DFT results

* Si0.5Ge0.5(100)-(2×1), with one H on each dimer atom, SiH2Cl2 adsorbed, 1.22 nm² cell, gas at 10 Pa: transition-state theory on ωB97M-V//r²SCAN+rVV10 (remark: not checked against measurements; one random arrangement of the alloy) log10 of the equilibrium fractional coverage by the intact molecule, ignoring reactions (250 °C) -8.7
* amorphous MoO3 with 4.1 OH/nm² (model of the native oxide on Mo), 3-hexyne adsorbed, surface cell area 1.46 nm², p = 10 Pa: transition-state theory on rev-vdW-DF2//r²SCAN+rVV10 (remark: not checked against measurements; one patch of a glass that a learned potential made) log10 of the equilibrium fractional coverage by the intact molecule, ignoring reactions (250 °C) -8.6
* dehydrated a-SiO2 (1.4 free OH nm⁻², strained and exposed Si), tetrakis(dimethylamido)hafnium adsorbed on a full inhibitor layer of butanethiol (bound by BuSH → C4H9S* + H*; 0.7 per nm²), surface cell area 1.45 nm², p = 10 Pa: transition-state theory on r²SCAN+rVV10 (remark: not checked against measurements; one patch of a glass that a learned potential made; the slab has a lower form; with estimated vibrations) log10 of the equilibrium fractional coverage by the intact molecule, ignoring reactions (250 °C) -1.0
* amorphous Al2O3 surface with an OH density of 7.2 nm⁻², Mo(CO)6 adsorbed on a full inhibitor layer of butyl(dimethylamino)dimethylsilane (bound by SiMe2(nBu)(NMe2) + H* → SiC6H15* + C2H7N; 2.7 per nm²), less one molecule per cell,, surface cell area 1.11 nm², p = 10 Pa: transition-state theory on rev-vdW-DF2//r²SCAN+rVV10 (remark: not checked against measurements; one patch of a glass that a learned potential made; the reference layer relaxed to a lower form; the slab has a lower form; with estimated vibrations) log10 of the equilibrium fractional coverage by the intact molecule, ignoring reactions (250 °C) -9.5
* amorphous HfO2 surface with an OH density of 6.7 nm⁻², aniline adsorbed, surface cell area 1.19 nm², p = 10 Pa: transition-state theory on optB88-vdW//r²SCAN+rVV10 (remark: not checked against measurements; one patch of a glass that a learned potential made) log10 of the equilibrium fractional coverage by the intact molecule, ignoring reactions (250 °C) -1.4
* TiN(100) (clean surface), tricarbonyl(2,3-dimethylbutadiene)ruthenium adsorbed on a full inhibitor layer of bis(dimethylamino)dimethylsilane (bound by SiMe2(NMe2)2 → SiC4H12N* + C2H6N*; 1.1 per nm²), less one molecule per cell,, surface cell area 1.78 nm², p = 10 Pa: transition-state theory on optB88-vdW//r²SCAN+rVV10 (remark: not checked against measurements; with estimated vibrations) log10 of the equilibrium fractional coverage by the intact molecule, ignoring reactions (250 °C) -1.8
* clean W(110), tetrakis(dimethylamido)hafnium adsorbed on a full inhibitor layer of benzaldehyde (bound by benzaldehyde → C7H5O* + ½ H2; 2.0 per nm²), surface cell area 1.48 nm², p = 10 Pa: transition-state theory on r²SCAN+rVV10 (remark: not checked against measurements; with estimated vibrations) log10 of the equilibrium fractional coverage by the intact molecule, ignoring reactions (250 °C) -9.6
* clean Ru(0001), bis(ethylcyclopentadienyl)ruthenium adsorbed on a full inhibitor layer of 1,2-ethanedithiol (bound by ethanedithiol → C2H5S2* + ½ H2; 3.2 per nm²), less one molecule per cell,, surface cell area 1.57 nm², p = 10 Pa: transition-state theory on r²SCAN+rVV10 (remark: not checked against measurements; with estimated vibrations) log10 of the equilibrium fractional coverage by the intact molecule, ignoring reactions (250 °C) -3.3
* bare Mo(110), MoO2Br2 adsorbed on a full inhibitor layer of acetylacetone (enol) (bound by Hacac → C5H7O2* + ½ H2; 3.3 per nm²), 1.54 nm² cell, gas at 10 Pa: transition-state theory on rev-vdW-DF2//r²SCAN+rVV10 (remark: not checked against measurements; it binds more strongly between the inhibitors; rates may be too high at low temperature; the adsorbed precursor is ionized, so this holds only at about one per cell; with estimated vibrations) log10 of the equilibrium fractional coverage by the intact molecule, ignoring reactions (400 °C) -8.7
* clean Pt(111), butanal adsorbed, surface cell area 1.07 nm², p = 10 Pa: transition-state theory on rev-vdW-DF2//r²SCAN+rVV10 (remark: this method missed its lab check on desorption; its electronic state is in doubt) log10 of the equilibrium fractional coverage by the intact molecule, ignoring reactions (250 °C) -8.2
* amorphous Si3N4 with 4.3×10¹⁴ cm⁻² NH2 and 4.3×10¹⁴ cm⁻² NH, H2O adsorbed on a full inhibitor layer of trichloro(propyl)silane (bound by Si(nPr)Cl3 + H* → SiC3H7Cl2* + HCl; 2.6 per nm²), surface cell area 1.16 nm², p = 10 Pa: transition-state theory on rev-vdW-DF2//r²SCAN+rVV10 (remark: r2SCAN+rVV10 missed its lab check on layers' densities and losses; one patch of a glass that a learned potential made; the slab has a lower form) log10 of the equilibrium fractional coverage by the intact molecule, ignoring reactions (250 °C) -8.4
* clean Cu(111), tetrakis(dimethylamido)hafnium adsorbed on a full inhibitor layer of 3-hexyne (bound by hexyne → C6H9* + ½ H2; 2.7 per nm²), less one molecule per cell,, surface cell area 1.48 nm², p = 10 Pa: transition-state theory on r²SCAN+rVV10 (remark: not checked against measurements; with estimated vibrations) log10 of the equilibrium fractional coverage by the intact molecule, ignoring reactions (250 °C) -7.2
* amorphous Si2N2O with surface coverages of 1.7 nm⁻² for NH2, 3.4 nm⁻² for OH and 3.4 nm⁻² for NH, GeCl4 adsorbed, surface cell area 1.18 nm², p = 10 Pa: transition-state theory on r²SCAN+rVV10 (remark: not checked against measurements; includes a surface proton's move; one patch of a glass that a learned potential made; the slab has a lower form) log10 of the equilibrium fractional coverage by the intact molecule, ignoring reactions (250 °C) -7.5
* bare Co(0001), tetrakis(dimethylamido)hafnium adsorbed on a full inhibitor layer of (dimethylamino)trimethylsilane (bound by SiMe3(NMe2) → SiC5H14N* + ½ H2; 2.0 per nm²), 1.47 nm² cell, gas at 10 Pa: transition-state theory on r²SCAN+rVV10 (remark: not checked against measurements; with estimated vibrations) log10 of the equilibrium fractional coverage by the intact molecule, ignoring reactions (250 °C) -7.7
* wurtzite CoO(0001) with 5.7 bridging OH per nm² (a model of cobalt's native oxide), tetrakis(dimethylamido)hafnium adsorbed on a full inhibitor layer of aniline (bound by aniline + OH* → C6H6N* + H2O; 3.6 per nm²), 1.40 nm² cell, gas at 10 Pa: transition-state theory on optB88-vdW//r²SCAN+rVV10 (remark: not checked against measurements; this method nearly closes the oxide's gap; with estimated vibrations) log10 of the equilibrium fractional coverage by the intact molecule, ignoring reactions (250 °C) -6.2